When Ni5Al3 in amorphous form (MQ model, ferromagnetic initialisation, without lattice vibrations, both spin channels conducting in parallel) is calculated with PBEsol + Kubo-Greenwood (remark: this method missed its lab check on glasses; spin mixing could raise it; a learned potential made the glass), the residual resistivity is 86.9 μΩ cm.
We ran r²SCAN on HSE06 geometries on the Co_La defect in hexagonal La2O3 (charge -1, spin 3/2, about C3v symmetry, nucleus: O with 1 Co at 2.00 Å and 3 La at 2.43 to 2.49 Å, 2.0 Å from the atom with the most spin, mean of 3 alike) and found that its quadrupole coupling eQVzz/h of ¹⁷O is -2.29 MHz and its net spin on the atom (in its Voronoi cell) is 0.084 electrons.
When the reaction Al(CH3)2Cl* → Al(CH3)2* + Cl* on Al-terminated RuAl(100) precovered with 2.5 Me-amd per nm² (1.61 nm² cell, Me-amd: N,N'-dimethylacetamidinate) is calculated with harmonic transition-state theory on RPBE//rev-vdW-DF2 (remark: the saddle has no imaginary mode on a rigid slab; the layer rearranges into a higher form than its reference, and a lower one may exist; may be too fast, as any rise to the separated fragments isn't counted; the reactant is unbound in this method, so this means little), the log10 of the forward rate constant in s⁻¹ (200 °C) is 9.1, the log10 of the forward rate constant in s⁻¹ (300 °C) is 9.8 and the log10 of the forward rate constant in s⁻¹ (400 °C) is 10.2.
We ran RPBE-D3//r²SCAN+rVV10 on MoO2Cl2 adsorbed on the clean m-ZrO2(001) surface (adsorbed without dissociation, 0.93/nm²) (remark: not checked against measurements; partly dissociated, with a bond stretched by over 18%; the surface is metastable, as it has a lower form; at best metastable, as a reacted form is lower in r2SCAN+rVV10; a bond of the surface opens) and found that its adsorption energy (negative if bound) is -2.21 eV.
We ran HSE06 on a nearest-neighbor C_i–S_C pair in 4H-SiC (4H polytype, charge +1, spin 1/2, on the hexagonal site of C, about C1 symmetry, nucleus: C with 1 C at 1.42 Å and 2 Si at 1.73 to 1.97 Å, part of the defect and with the most spin) and found that its isotropic ¹³C hyperfine coupling a is 38.5 MHz, its axial ¹³C hyperfine coupling b (A∥ = a + 2b) is 47.9 MHz, its net spin on the atom (in its Voronoi cell) is 0.525 electrons, its net s spin on the atom (in its PAW sphere) is 0.014 electrons and its net p spin on the atom (in its PAW sphere) is 0.264 electrons.
We ran ωB97M-V/SMD//B3LYP-D4 on INT3 of Si-O bond hydrolysis in the Si(OH)2F-OSiH3 cluster model of SiO2 in water (2 further explicit waters, in pure water, associative path; at this point: adduct) and found that its Si-O Wiberg bond order (bond to the leaving group) is 0.38, its intrinsic atomic orbital charge on the central Si is 1.93 e and its intrinsic atomic orbital charge on the leaving O is -0.85 e.
When a nearest-neighbor V_O–N_O pair in monoclinic HfO2 (first O site 4-coordinate by Hf, mean 2.20 Å, second O site 3-coordinate by Hf, mean 2.08 Å, spin-only moments 0 μB (charge +1) and 1 μB (charge 0)) is calculated with r2SCAN, the mass-weighted displacement ΔQ between the charge states (+1/0) is 3.42 amu^½ Å and the largest displacement of an atom between the charge states (+1/0) is 0.16 Å.
When a nearest-neighbor Cu_i–Sn_Si pair in diamond cubic Si (net magnetization 0 μB (q = +1), 1 μB (q = 0)) is calculated with DD-r²SCAN (remark: such barriers missed their lab check, and real ones can be far lower), the Marcus capture barrier (electron capture at charge +1) is 0.63 eV.
When the reaction of In(CH3)(OH)2 with H2O to form In(OH)3 and CH4 in the gas phase is calculated with ωB97X-D3(BJ), the In-O distance (new bond in the first product) is 1.97 Å, the In-O Mayer bond order (new bond in the first product) is 1.04, the Hirshfeld charge on the In in the first product is 0.83 e, the H-C distance (new bond in the second product) is 1.10 Å and the H-C Mayer bond order (new bond in the second product) is 1.00.
When an O dangling bond (backed by one Al) with added H near the interface of amorphous Al2O3 on monolayer MoS2 (within non-crystalline Al2O3, 0.3 Å from interface no. 2) is calculated with HSE06+D3(BJ) (remark: one site in one model; a nearby site is lower; a lower state of another sort isn't counted; includes a wider rearrangement of the stack; a lower structure may be missing; not checked against measurements), the binding energy (positive if bound) relative to interstitial H 6.5 Å into the amorphous Al2O3 (Fermi level at the CBM of monolayer MoS2) is 2.06 eV.
When the aqueous conversion of [Y(H2PO4)2(H2O)6]⁺ (square antiprismatic, singlet, ligand bound by 2 phosphoryl O, protonated at phosphoryl O ×4) to [Y(H2PO4)2(H2O)5]⁺ (dodecahedral, singlet, ligand bound by 2 phosphoryl O and 1 phosphoryl OH, protonated at coordinated phosphoryl O and phosphoryl O ×3) (balanced by liquid water; ligand, in any protonation state: phosphate) is calculated with r²SCAN-D4/SMD//B3LYP-D4 with no outer waters (remark: not checked against measurements), the standard Gibbs energy change at 25 °C is 17.1 kJ/mol.
We ran r²SCAN ΔSCF on r²SCAN+rVV10 geometries on a surface Ni atom (bonded to 5 Si, and to Ta of the adsorbate; 0.2 Å below the adsorbate-free surface's top heavy atom) beside intact adsorbed TaF5 on clean NiSi(010) (Pnma setting, b the shortest axis) (coverage 0.89 × 10¹⁴ cm⁻²) (remark: its lab check passed, but had no case like this; the thin slab distorts; the surface is metastable, as it has a lower form; partly dissociated, with a bond stretched by over 18%; at best metastable, as a reacted form is lower) and found that its core-level Ni 2p3/2 binding-energy shift (relative to the substrate's own line) is 0.18 eV, its initial-state part of the Ni 2p3/2 shift (relative to the substrate's own line) is 0.14 eV and its final-state (screening) part of the Ni 2p3/2 shift (relative to the substrate's own line) is 0.04 eV.
We ran PBEsol ΔSCF on r²SCAN+rVV10 geometries on a C atom (in a molecule with no bond to the surface; bonded to 3 H and Pt; one of 3 alike) of intact adsorbed Pt(MeCp)Me3 on amorphous Al2O3 with a surface OH density of 7.2 nm⁻² (coverage 0.90 × 10¹⁴ cm⁻²) (remark: not checked against measurements; one small patch, and a learned potential made the glass; the surface is metastable, as it has a lower form) and found that its core-level C 1s binding-energy shift (relative to C bonded to 3 H and Pt in gaseous Pt(MeCp)Me3) is -0.61 eV.
We ran G0W0@ωB97X-D3(BJ)//ωB97X-D3(BJ) on gaseous Al(nPr)Cl2 (name: dichloro(propyl)aluminium) (remark: not checked against measurements) and found that its binding energy of occupied level 2 (counted from the highest, with levels of like energy grouped) is 11.7 eV, its binding energy of occupied level 3 (counted from the highest, with levels of like energy grouped) is 12.0 eV, its binding energy of occupied level 4 (counted from the highest, with levels of like energy grouped) is 12.4 eV, its binding energy of occupied level 5 (counted from the highest, with levels of like energy grouped) is 12.4 eV, its binding energy of occupied level 6 (counted from the highest, with levels of like energy grouped) is 12.7 eV and its binding energy of occupied level 7 (counted from the highest, with levels of like energy grouped) is 12.7 eV.
We ran rev-vdW-DF2 on the band of the bend of CH bonded to two C and W (mixed with the C-C stretch of CH bonded to two C and W; bend of CH bonded to two C and two W; the 3rd highest in wavenumber of 7 such; one mode per cell) at the reacting site after the step aniline → NHPh* + H* (aniline dissociates at a bond to H) on pristine W(110) (1.1 nm² supercell) (remark: such values missed their lab check in r2SCAN+rVV10; the product may have lower forms) and found that its harmonic wavenumber is 1052 cm-1.
When Co substituting for Sc at the Σ3 (112)[1-10] symmetric tilt grain boundary of L1₂ Al3Sc (number of solute atoms per unit GB area = 0.61 nm⁻²) is calculated with PBEsol + Landauer transport (remark: the same calculation in r2SCAN missed its lab check on pure metals' clean boundaries; may not be converged), the specific resistance added to the clean boundary's is 0.18 fΩ m², the specific resistance is 1.91 fΩ m², the mean electron reflection probability is 51.9 % and the Landauer conductance per area is 0.2714 ×10¹⁵ S/m².
When an In vacancy near the interface of pseudomorphic In0.5Ga0.5As on InP(001) (interface 1, 2.2 Å into In0.5Ga0.5As, 4×As coordination) is calculated with HISS (remark: one site in one model; one charge is only metastable; the defect moves or rebonds away from this site; the same calculation in HSE06 missed its lab check), the transition level above valence band of In0.5Ga0.5As (+2/+1) is -0.22 eV.
When the Y_Hf defect in HfSiO4 (I4_1/amd, tetragonal) (charge 0, spin 1/2, about C1 symmetry, nucleus: Hf with 8 O at 2.04 to 2.29 Å, 2.11 Å from the atom with the most spin) is calculated with r²SCAN on HSE06 geometries (remark: the defect's images may have set the spin's place), the net spin on the atom (in its Voronoi cell) is -0.011 electrons.
We ran r2SCAN on a nearest-neighbor V_In–Ga_In pair in cubic In2O3 (6-fold O-coordinated In site (mean distance 2.18 Å) and 6-fold O-coordinated In site (mean distance 2.19 Å), total magnetic moment 1 μB for q = -2 and 0 μB for q = -3, metastable configuration for q = -2) (remark: one charge is never the lowest (negative U); the carrier changes its orbital on the way; such barriers missed their lab check, and real ones can be far lower) and found that its classical capture barrier from the configuration-coordinate curves (electron capture at charge -2) is 0.00 eV.
We ran r²SCAN+rVV10 on a single Au atom adsorbed on Rh(100) (remark: the program warned about an electronic state) and found that its distance to the nearest Rh atom (at its lowest site) is 2.69 Å, its height above the clean surface's outermost atom (at its lowest site) is 1.88 Å, its Bader charge (at its lowest site) is -0.22 e and its magnitude of its Hirshfeld spin moment (at its lowest site) is 0.00 μB.
When random substitution of silicon by zinc in TiSi2 (Fddd, orthorhombic) (defect-to-lattice-site ratio 2.9:100, corresponding to 4% of the silicon positions) is calculated with LDA on PBEsol geometries, the density of states at the Fermi level is 0.43 states/(eV atom).
When Te replacing Se at the I2 fault, (0001) plane, in CdSe (P6_3mc, hexagonal) (net charge 0 e) is calculated with r²SCAN (VASP), the relaxation volume (far from the fault) is 11.3 Å³.
When a nearest-neighbor P_Ge–Ga_Ge pair in diamond-cubic Ge (Fd-3m, cubic) (ground-state configuration in each charge state) is calculated with DD-r²SCAN, the isotropic principal value of the elastic dipole (positive if it expands the crystal) (charge 0) is -2.0 eV.
When Pt(CH3)2(CO)2* → Pt(CH2)(CH3)(CO)2* + H* on Si-terminated PtSi(011) (b < a < c) with 15.8 Si nm⁻² preadsorbed (1.58 nm² surface supercell) is calculated with harmonic transition-state theory on optB88-vdW//rev-vdW-DF2 (remark: the same calculation in rev-vdW-DF2 missed its lab check on clean surfaces' barriers; the surface itself rearranges; the search may have missed a lower arrangement of the layer; a lower path, on which other bonds change too, may exist; may be too fast, as any rise to the separated fragments isn't counted), the log10 of the forward rate constant in s⁻¹ (200 °C) is -2.0, the log10 of the forward rate constant in s⁻¹ (300 °C) is 0.6, the log10 of the forward rate constant in s⁻¹ (400 °C) is 2.4 and the log10 of the reaction probability per collision from the gas (300 °C) is -5.7.